Calculated properties

According to DFT-r2SCAN, BaCaGa4O8 [No. 44] has a Fröhlich α for holes of 6.2 and an electron Fröhlich coupling constant of 2.3. At the DFT-r2SCAN level, LaBiO4 [I41/a] shows an electron Fröhlich coupling constant of 2.24, an electron polaron binding energy of 98 meV, an electron polaron effective mass of 0.76 m_0, a valence-band Fröhlich constant of 6.06 and a mean LO phonon frequency ωLO of 42 meV.